[r2SCAN] CsRbAgAs (P2_1/m, No. 11), on the lattice of CsRbAgSb (remark: doubtful): harmonic mean of the directional hole effective masses = 2.002 m0
[r2SCAN] K2NiF4-type dibarium stannate (remark: doubtful): harmonic mean of the directional hole effective masses = 1.849 m0
[r2SCAN] La2OSeF2 (R-3m, No. 166), at 8 GPa: harmonic mean of the directional hole effective masses = 1.242 m0
[r2SCAN] HfZrGeO6 (P3m1): harmonic mean of the directional hole effective masses = 1.040 m0
[rVV10] C22H2F10O2S3 (P-1) (remark: doubtful): harmonic mean of the directional hole effective masses = 5.181 m0
[r²SCAN+D3(BJ)] C2HgN2Se2 (P2_1/c, No. 14), -2% uniaxial strain along [010] (remark: doubtful): harmonic mean of the directional hole effective masses = 1.185 m0
[PBEsol] LiICl2 (P63/mmc), at 1 GPa: harmonic mean of the directional hole effective masses = 0.789 m0, median optical transition energy = 5.652 eV
[PBEsol] WAlO4 (C2/m, No. 12), +1.2% biaxial strain in the (001) plane (remark: doubtful): harmonic mean of the directional hole effective masses = 5.161 m0
[HSE06+D3] germyl chloride (Cmc2_1, No. 36) (remark: doubtful): harmonic mean of the directional hole effective masses = 1.561 m0
[PBEsol] Ca2Y3LuO8 (Cm, No. 8) (remark: doubtful): harmonic mean of the directional hole effective masses = 1.396 m0
[PBEsol] TiGeO4 (I-4, No. 82), +1.5% biaxial strain in the (001) plane, other dimensions held (remark: doubtful): harmonic mean of the directional hole effective masses = 3.047 m0
[HSE06] potassium hydrogen fluoride (P6_3/mmc, No. 194), on the lattice of TlHF2 (remark: doubtful): harmonic mean of the directional hole effective masses = 5.816 m0
[r²SCAN+D3(BJ)] GaAl4SbAs4 (Imm2, No. 44): harmonic mean of the directional hole effective masses = 0.307 m0
[r²SCAN+D3(BJ)] CSe2 (Cmce): harmonic mean of the directional hole effective masses = 0.778 m0
[r²SCAN+D3(BJ)] C26H26Br2N2Te3 (P-1, No. 2) (remark: doubtful): harmonic mean of the directional hole effective masses = 2.632 m0
[PBEsol] Cu2Ga2Se2TeS (P1, No. 1): harmonic mean of the directional hole effective masses = 0.149 m0
[TPSS] BAlN2 (Pca2_1, No. 29), +1.5% biaxial strain in the (001) plane: harmonic mean of the directional hole effective masses = 0.660 m0, strain energy per atom = 6.244 meV/atom, direction-averaged in-plane stress σ_ip (positive for tension) = 8.401 GPa
[LDA] C4H4Br2HgN2 (C2/c, No. 15) (remark: doubtful): harmonic mean of the directional hole effective masses = 0.747 m0
[LAK] Na2LiAg3C6 (R32, No. 155): harmonic mean of the directional hole effective masses = 1.509 m0, median optical transition energy = 6.046 eV
[PBEsol] Li4Ba2SrCaP4 (C2/m, No. 12), -0.75% uniaxial strain along [100]: harmonic mean of the directional hole effective masses = 0.222 m0, strain energy per atom = 0.236 meV/atom, σ (uniaxial, tension positive) = -0.410 GPa
[PBEsol] Ag2HfSO6 (Fm-3m), at 2.5 GPa (remark: doubtful): harmonic mean of the directional hole effective masses = 2.901 m0
[PBEsol] TiSi2O6 (C2, No. 5), +1.2% uniaxial strain along [010]: harmonic mean of the directional hole effective masses = 2.706 m0, strain energy per atom = 0.305 meV/atom, σ (uniaxial, tension positive) = 0.586 GPa
[r²SCAN+rVV10] C4H12I4N2 (P-1): harmonic mean of the directional hole effective masses = 1.321 m0
[r2SCAN] Mg4CdHgS6 (P1) (remark: doubtful): harmonic mean of the directional hole effective masses = 0.639 m0